When the CHBrI + F⁺ + 2e⁻ channel in the electron ionization of gas-phase CHFBrI is calculated with B2GP-PLYP-D3(BJ)//ωB97X-D3(BJ) (remark: this method's mean absolute error is over its lab check's limit), the thermochemical threshold energy at 0 K is 21.80 eV.
When Pd_Si in elemental silicon (Si) (charge +1, spin 1/2, about C3v symmetry, nucleus: Si with 4 Si at 2.35 to 2.36 Å, 3.76 Å from the atom with the most spin, mean of 3 alike) is calculated with HSE06 (remark: the isotropic part lacks core polarization), the isotropic ²⁹Si hyperfine coupling a is -19.9 MHz and the axial ²⁹Si hyperfine coupling b (A∥ = a + 2b) is -4.47 MHz.
When V_O defect in amorphous In-Ga-Zn oxide, In/Ga/Zn = 4/2/3 (realization no. 3 of the 168-atom cell) is calculated with r²SCAN (remark: a learned potential made the glass; not checked against measurements; the RPA puts such levels lower in energy; corrected for the glass's own relaxation), the transition level below conduction band (+2/0, between each charge's most stable site) is -0.52 eV.
When CaAuSn (Imm2) (crystal structure from r²SCAN, cell edges a, b, c in order of increasing length) is calculated with r2SCAN + Boltzmann transport with a constant relaxation time (remark: this method missed its lab check on Hall coefficients for a constant mean free path; a component's sign depends on the scattering that is assumed; so anisotropic that a polycrystal's value can lie far from the mean), the ordinary weak-field Hall coefficient at 295 K (negative if electron-like) (field along a) is 3.34 ×10⁻¹⁰ m³/C, the ordinary weak-field Hall coefficient at 295 K (negative if electron-like) (field along b) is 32.4 ×10⁻¹⁰ m³/C, the ordinary weak-field Hall coefficient at 295 K (negative if electron-like) (field along c) is 1.98 ×10⁻¹⁰ m³/C and the ordinary weak-field Hall coefficient at 295 K (negative if electron-like) (averaged over directions) is 12.6 ×10⁻¹⁰ m³/C.
We ran r2SCAN + Boltzmann transport with a constant mean free path on Y5Pt3 (P63/mcm) (DFT-r2SCAN optimised crystal structure) (remark: not checked against measurements) and found that its transverse orbital magnetoresistance Δρ/ρ (averaged over three axes, with field times mean free path at 100 T nm) is 2.7 %, its transverse orbital magnetoresistance Δρ/ρ (averaged over three axes, with field times mean free path at 1000 T nm) is 57 %, its longitudinal orbital magnetoresistance Δρ/ρ (averaged over three axes, with field times mean free path at 100 T nm) is 1.3 % and its longitudinal orbital magnetoresistance Δρ/ρ (averaged over three axes, with field times mean free path at 1000 T nm) is 24 %.
When the gas-phase reaction RhCp(CO)2 + H2 → RhH(CO)2 + CpH is calculated with ωB97M(2)//PBE0-D3(BJ) (remark: not checked against measurements; the saddle lies below the separated products; oxidative addition wasn't searched), the activation enthalpy at 298 K (one step, from separated reactants) is 165.6 kJ/mol.
We ran harmonic transition-state theory on optB88-vdW//rev-vdW-DF2 on MoO2F2(a) → MoOF2(a) + O(a) on the Mo(110) surface with a preadsorbed hydrogen density of 10.7 atoms/nm² (cell cross-section 1.12 nm^2) (remark: the same calculation in rev-vdW-DF2 missed its lab check on clean surfaces' barriers; only an estimate, as no saddle converged; may be too fast, as any rise to the separated fragments isn't counted) and found that its log10 of the forward rate constant in s⁻¹ (200 °C) is 9.2, its log10 of the forward rate constant in s⁻¹ (300 °C) is 9.8, its log10 of the forward rate constant in s⁻¹ (400 °C) is 10.3 and its log10 of the reaction probability per collision from the gas (300 °C, if the layer doesn't block it) is 0.0.
When the aqueous cleavage of the Si-N bond of Si(OH)3-NH2 (a cluster model of silicon nitride) by H3PO4 (2 further explicit waters, etchant at 1 mol/L, associative path) is calculated with r2SCAN-D4/SMD//B3LYP-D4 (remark: this method missed its lab check; ωB97M-V's Si-N barriers are far below those from measured etch rates), the Gibbs energy barrier at 25 °C (largest rise from the reactants or any minimum reached first) is 27.1 kJ/mol and the log10 of the Eyring rate per bond in s⁻¹ (25 °C, 1 mol/L of etchant) is 8.0.
We ran r²SCAN on Ba_Si in α-quartz silicon(IV) oxide (P3221) (remark: the spin is unsure; this charge state isn't settled) and found that its local moment on the Ba atom (charge +1, in its PAW sphere) is 0.00 μB.
When P42/nmc tetragonal HfO2 containing 3.12% aluminum and 3.12% niobium on the metal sites (stress-free, Hf30AlNbO64 SQS supercell, one configuration) is calculated with r2SCAN+rVV10, the effective coordination number of Al is 4.0, the mean bond length of Al is 1.817 Å, the effective coordination number of Hf is 6.4, the mean bond length of Hf is 2.124 Å, the effective coordination number of Nb is 4.9 and the mean bond length of Nb is 1.956 Å.
We ran RPBE//rev-vdW-DF2 on NH2N(a) → NH2(a) + N(a) on the Ru(10-15) facet (remark: not checked against measurements) and found that its reaction energy (each species adsorbed separately) is -2.25 eV.
We ran r2SCAN ΔSCF on r2SCAN+rVV10 geometries on an N atom (bonded to N and 5 Ti of the surface) of adsorbed atomic N on pristine TiN (100) facet (0.86 nm⁻² coverage) (remark: its lab check passed, but had no case like this; a bond of the surface opens) and found that its core-level N 1s binding energy (from the Fermi level, calibrated to one measured line) is 398.35 eV, its core-level N 1s binding-energy shift (relative to the substrate's own line) is 1.13 eV, its initial-state part of the N 1s shift (relative to the substrate's own line) is 1.08 eV and its final-state (screening) part of the N 1s shift (relative to the substrate's own line) is 0.05 eV.
We ran rev-vdW-DF2 on CHNH2 adspecies on the Si termination of TaSi2(10-12) (remark: this method missed its lab check; the surface itself rearranges) and found that its formation energy (against CH4(g), NH3(g) and H2(g)) is 0.79 eV.
When a surface O atom (bonded to Ti and 4 Sr; level with the surface's top heavy atom; one of 8 alike) of bare tetragonal SrTiO3(001), SrO-ended is calculated with HSE06 ΔSCF on r2SCAN+rVV10 geometries (remark: its lab check passed, but had no case like this; the real surface's full reconstruction is left out), the core-level O 1s binding energy (from the vacuum level, calibrated to one measured line) is 531.55 eV and the core-level O 1s binding-energy shift (relative to the substrate's own line) is 0.14 eV.
When Y2RhSi3 (P63/mmc) (DFT-r2SCAN optimised crystal structure) is calculated with r2SCAN+SOC, the mean Fermi velocity is 5.02 ×10⁵ m/s.
When dissociative ionization of gaseous PbF by electron impact to give Pb + F⁺ + 2 e⁻ is calculated with PBE0-D3(BJ)//ωB97X-D3(BJ) (remark: not checked against measurements; an atom's spin-orbit lowering may be too small), the thermochemical threshold energy at 0 K is 21.46 eV.
When an O atom (bonded to 1 Ga and 2 Zn; 2.69 Å from the defect) at an O vacancy holding one H (charge -1; as H on metal; the missing O was bonded to 3 Ga; nearest metals Ga at 1.5 Å, Ga at 1.7 Å, Ga at 2.1 Å, Ga at 3.2 Å and Ga at 3.4 Å) in gallium zinc oxide (amorphous, 5 Ga per 1 Zn) is calculated with r²SCAN (remark: not checked against measurements; a learned potential made the glass; metals trap two of the electrons, and in HSE06 such forms are almost never as stable as charge +1; without the cell's charged background, about 0.2 eV higher per unit of positive charge; with the core hole its sign may differ), the initial-state O 1s binding-energy shift (relative to its element's mean in the defect-free film) is -0.36 eV and the initial-state O 1s binding-energy shift (relative to the same atom without the defect) is 0.42 eV.
When SnF2Br → SnF2 + Br (gas phase) is calculated with B2GP-PLYP-D3(BJ)//ωB97X-D3(BJ) (remark: not checked against measurements), the bond dissociation energy at 0 K is 1.01 eV.
We ran HSE06 on r2SCAN+rVV10 geometries on layered hexagonal AlN doped with 8.33 cat% Lu, held flat (stress-free, Al44Lu4N48 SQS supercell, one configuration) (remark: this method missed its lab check) and found that its calculated band gap (counting any defect levels) is 4.22 eV.
We ran LC-ωPBE-D3(BJ)/SMD//B3LYP-D4 on the aqueous cleavage of the Si-Si bond of SiH2(OH)-SiF3 (a cluster model of silicon) by HF2⁻ (3 further explicit waters, etchant at 1 mol/L, associative path) (remark: this method missed its lab check) and found that its Gibbs energy of the reactant complex relative to the separated reactants (25 °C) is 12.7 kJ/mol, its Gibbs energy of the first transition state relative to the separated reactants (Si-F forms, 25 °C) is 29.9 kJ/mol, its Gibbs energy of the first intermediate relative to the separated reactants (adduct, 25 °C) is 12.6 kJ/mol, its Gibbs energy of the second transition state relative to the separated reactants (Si-Si breaks, 25 °C) is 30.0 kJ/mol, its Gibbs energy of the second intermediate relative to the separated reactants (with the bond broken and a new group on the center, 25 °C) is 29.4 kJ/mol and its Gibbs energy of the third transition state relative to the separated reactants (Si-F forms and H transfer, 25 °C) is 44.9 kJ/mol.
When the aqueous-phase Ge–Ge cleavage reaction of Ge(GeH3)3-GeH3 (a cluster model for Ge) with F⁻ (reactants plus 3 explicit H2O, etchant conc. 1 M, direct non-adduct route) is calculated with PBE0-D3(BJ)/SMD//B3LYP-D4 (remark: this method missed its lab check), the Gibbs energy of the reactant complex relative to the separated reactants (25 °C) is 33.1 kJ/mol, the Gibbs energy of the intermediate relative to the separated reactants (with the bond broken and a new group on the center, 25 °C) is 154.2 kJ/mol, the Gibbs energy of the second transition state relative to the separated reactants (Ge-O forms and H transfer, 25 °C) is 178.3 kJ/mol and the Gibbs energy of the product complex relative to the separated reactants (25 °C) is 105.5 kJ/mol.
We ran ωB97M-V//ωB97X-D3(BJ) on gas-phase OH⁺ formation via e⁻ + Ru(OH)3 → Ru(OH)2 + OH⁺ + 2e⁻ (remark: not checked against measurements) and found that its thermochemical threshold energy at 0 K is 16.02 eV.
When AlH(CH3)I* dissociation to AlHI* + CH3* on Al3Ta(110)-Al is calculated with optB88-vdW//rev-vdW-DF2 (remark: this method puts whole depositions too far uphill), the reaction energy (each species adsorbed separately) is 0.67 eV.
We ran r²SCAN on wurtzite Al0.67Sc0.33N doped with 16.7% Y on the cation sites ((0001) growth plane, -3% biaxial strain, disorder represented by a single quasi-random Al24Sc16Y8N48 supercell) (remark: not checked against measurements) and found that its longitudinal sound speed along c at open circuit is 8.07 km/s.
We ran r2SCAN+rVV10//rev-vdW-DF2 on H2O2(a) → 2 OH(a) over Ir(111) (remark: not checked against measurements) and found that its reaction energy (each species adsorbed separately) is -2.59 eV.
When the reaction Ru(acac)3(g) + 1/2 Si2H6(g) → RuSi(s) + 3 CH3CHO(g) + 3 C2H4(g) + 3 CO(g) (acac: acetylacetonate) is calculated with ωB97M(2) with measured sublimation enthalpies and rev-vdW-DF2's formation energy of the solid (remark: the same calculation in ωB97M-V missed its lab check), the reaction enthalpy at 298 K is 2.76 eV.
We ran transition-state theory on rev-vdW-DF2//r2SCAN+rVV10 on the reaction aniline → NHPh* + H* (by N-H scission, opening one of the surface's Si-N bonds) on a-Si3N4 slab terminated by NH2 (4.3 nm⁻²) and NH (4.3 nm⁻²) (in-plane cell area 1.16 nm², pressure of the gas 10 Pa) (remark: this method missed its lab check on sticking probabilities; its edge-sharing tetrahedra may be unusually reactive; one patch of a glass that a learned potential made; the adsorbed and transition states count from slightly different forms of the surface; the product can fall back, so it assumes a further step that takes 1 s; the slab has a lower form) and found that its log10 of the net rate per site in s⁻¹, ignoring competing reactions (150 °C) is -9.3, its log10 of the net rate per site in s⁻¹, ignoring competing reactions (250 °C) is -8.6, its log10 of the net rate per site in s⁻¹, ignoring competing reactions (350 °C) is -9.4 and its log10 of the net rate per site in s⁻¹, ignoring competing reactions (450 °C) is -9.9.
When an O atom (bonded to 2 Ga and 1 Zn; 2.91 Å from the defect) at an O vacancy (charge 0; the missing O was bonded to 1 Ga and 2 Zn; nearest metals Ga at 1.5 Å, Zn at 1.7 Å, Zn at 1.7 Å, Zn at 3.4 Å and Zn at 3.4 Å) in amorphous In-Ga-Zn oxide (In:Ga:Zn = 1:1:4) is calculated with LAK on r2SCAN geometries (remark: such values missed their lab check; a learned potential made the glass), the quadrupole coupling C_Q of ¹⁷O is 4.14 MHz.
When CH3CH2C* → CH3CHC* + H* on the Al-terminated θ-CuAl2(001) surface is calculated with optB88-vdW//rev-vdW-DF2 (remark: the same calculation in rev-vdW-DF2 missed its lab check; the surface itself rearranges), the activation barrier from the adsorbed reactant is 1.13 eV.
We ran r²SCAN on P_O in magnesium monoxide (MgO) (total magnetic moment 1 μB for q = +4 and 0 μB for q = +3) (remark: it has rearranged away from the named sites; one charge is never the lowest (negative U); an unsure charge correction; such barriers missed their lab check, and real ones can be far lower) and found that its classical capture barrier from the configuration-coordinate curves (hole capture at charge +3) is 0.10 eV and its Marcus capture barrier (hole capture at charge +3) is 0.10 eV.
When amorphous Zn2SiO4 with one added Cu atom (averaged over the lowest-energy site in each cell) is calculated with r²SCAN (remark: not checked against measurements; a learned potential made the glass), the transition level above valence band (+2/+1) is 1.15 eV.
We ran HSE06 on r2SCAN geometries on a Zn atom (bonded to 4 O; 2.69 Å from the defect) at an O vacancy (charge 0; the missing O was bonded to 1 Ga and 3 Zn; nearest metals Ga at 1.5 Å, Zn at 1.5 Å, Zn at 2.6 Å, Zn at 2.7 Å and Ga at 3.6 Å) in amorphous InGaZnO4 (remark: such values missed their lab check; a learned potential made the glass; the sign means little, as η is near 1) and found that its quadrupole coupling C_Q of ⁶⁷Zn is 28.3 MHz.